{"formula": "C10H6B2F4N4", "sg": "C2/m", "case": "at 4 GPa", "xc": "HSE06+D3(BJ)", "theoretical direct gap E_g,dir [eV]": 4.909}
{"formula": "ZnNi2Sc2", "sg": "Immm, #71", "case": "at p = 4 GPa", "xc": "r2SCAN", "volume [Å³/atom]": 15.2}
{"formula": "InCuMg5", "sg": "P4/mmm, #123", "xc": "MACE-MPA-0 (machine-learned potential)", "remark": "without LO-TO splitting", "highest-frequency Γ mode without LO–TO splitting [cm⁻¹]": 237}
{"formula": "Zn4Li10O9", "sg": "P4_2/nmc, #137", "xc": "r2SCAN", "harmonic mean of the directional hole effective masses [m_e]": 2.063}
{"formula": "Sn2Si5C4Ge3", "sg": "R3m", "case": "at 1.5 GPa", "xc": "r²SCAN+rVV10", "ΔV/V [%]": -2.481}
{"formula": "In2Au", "sg": "Fm-3m, #225", "case": "+0.75% uniaxial strain parallel to [111]", "xc": "r2SCAN", "unit-cell edge length a [Å]": 6.578, "calculated density [g/cc]": 9.955, "nearest-neighbor distance averaged over all atoms [Å]": 2.846, "shortest In nearest-neighbour distance [Å]": 2.846, "longest In–X distance (X = first-shell neighbor) [Å]": 2.856, "mean transverse strain ε_trans [%]": -0.311, "measured": "unstrained In2Au (Fm-3m): density = 10.3 g/cm³; unstrained In2Au (fluorite, Fm-3m): a = 6.52 Å (298 K)"}
{"formula": "Mg5CoNi2O8", "sg": "P4/mmm", "xc": "MACE-MPA-0 (machine-learned potential)", "remark": "not the ground state", "elastic stiffness coefficient c44 [GPa]": 99.92, "Poisson's ratio ν_H in the Hill approximation": 0.242, "v_L (polycrystal) [km/s]": 7.588, "S-wave velocity of the polycrystalline material [km/s]": 4.429, "Debye temperature from elastic constants [K]": 684.6}
{"formula": "SiC", "sg": "P3m1, #156", "xc": "RPA@r²SCAN", "ΔH_f [eV per atom]": -0.34, "measured": "SiC (cubic, beta, F-43m): formation enthalpy = -65.3 kJ/mol (298.15 K)"}
{"formula": "C8H12O4", "sg": "P-1, #2", "xc": "TASK", "theoretical direct gap E_g,dir [eV]": 4.077}
{"formula": "Ti4GeC2P", "sg": "P-6m2", "case": "-0.5% uniaxial strain along [11-20]", "xc": "PET-MAD-S 1.6 (machine-learned potential)", "volume [Å³/atom]": 12.9}
{"formula": "Ga4Te2SeS", "sg": "R3m, #160", "xc": "HSE06+D3(BJ)", "volume [Å³/atom]": 25.3}
{"formula": "Pt3Co2", "sg": "C2/m, #12", "xc": "PBEsol", "remark": "without LO-TO splitting", "highest-frequency Γ mode without LO–TO splitting [cm⁻¹]": 219}
{"formula": "W2S2SeTe", "sg": "P3m1, #156", "case": "biaxial ε_∥ = -2%, (0001) plane", "xc": "r²SCAN+D3(BJ)", "volume [Å³/atom]": 19.5}
{"formula": "SnHgAg2STe3", "sg": "Cc, #9", "xc": "r2SCAN", "average nearest-neighbor distance at the 4-coordinate Hg site [Å]": 2.789}
{"formula": "NiBa3O4", "sg": "R-3c, #167", "case": "+2% uniaxial strain parallel to [0001]", "xc": "SOGGA11-X", "theoretical electronic band gap [eV]": 5.92}
{"formula": "SrTl2As2", "sg": "R-3m", "xc": "SevenNet-l3i5 (machine-learned potential)", "arithmetic mean of the Voigt and Reuss shear moduli [GPa]": 10.61, "Young's modulus (Voigt–Reuss–Hill average) [GPa]": 28.12, "elastic stiffness coefficient c11 [GPa]": 48.69, "elastic stiffness coefficient c12 [GPa]": 16.95, "elastic stiffness coefficient c13 [GPa]": 16.04, "elastic stiffness coefficient c33 [GPa]": 45.50}